Simulation summary

Calculations on AlH(iPr-amd) adsorbed on Al-terminated θ-CuAl2(001) (iPr-amd: N,N'-diisopropylacetamidinate) with rev-vdW-DF2 yield a ΔWF on adsorption, 1.83 nm² per adsorbate of -0.37 eV and a highest harmonic vibrational frequency of the adsorbate of 3044 cm-1.